DFT results

TASK run on N substituting for O near the a-Al₂O₃/a-InGaZnO₄ interface, distance from interface 1 into the amorphous InGaZnO₄: 6.5 Å (remark: one site in one model; a metastable level in HSE06; the glass itself may hold the carrier; includes a wider rearrangement of the stack; an unsure charge correction; its depth differs with its charge; the same calculation in HSE06 missed its lab check) finished: (+7/+6) charge transition level above the VBM of amorphous InGaZnO₄ = 1.54 eV